Calculated properties

Within HSE, K on Al's site in ScAl7N8 [Cm] (an ordered alloy, on the 2a site with 4 N neighbours at a mean 1.91 Å, with the pure elements as reservoirs) (remark: a lower state may be missing; not checked against measurements) is found to have a formation energy with Fermi level in mid gap of 7.28 eV, a most stable charge with Fermi level in mid gap of -2 e, a formation energy with Fermi level at valence band top (charge 0) of 9.00 eV, a formation energy with Fermi level at valence band top (charge -1) of 10.51 eV and a formation energy with Fermi level at valence band top (charge -2) of 12.62 eV.

Within rev-vdW-DF2 with HSE06 band edges, the Fe$_{Be}$ defect in bromellite (beryllium oxide) (Δμ$_i$ = 0 for all elements, relative to the elemental phases) (remark: not checked against measurements) is found to have a formation energy with Fermi level in mid gap of 5.82 eV and a most stable charge with Fermi level in mid gap of 0.00 e.

The Mn$_{i}$ defect in c-boron nitride (Δμ$_i$ = 0 for all elements, relative to the elemental phases) was studied in rev-vdW-DF2 with HSE06 band edges (remark: a lower state may be missing; not checked against measurements), where its formation energy with Fermi level in mid gap equals 11.67 eV and its most stable charge with Fermi level in mid gap equals 1 e.

The H$_{Te}$ defect in ordered Mg$_{0.75}$Cd$_{0.25}$Te [P$\bar{4}$3m] (chemically ordered alloy, elemental reservoirs (Δμ$_i$ = 0 for all species)) was studied in HSE (remark: not checked against measurements), where its formation energy with Fermi level in mid gap equals 2.71 eV, its most stable charge with Fermi level in mid gap equals 1 e, its formation energy with Fermi level at valence band top (charge +1) equals 1.34 eV and its formation energy with Fermi level at valence band top (charge -1) equals 5.21 eV.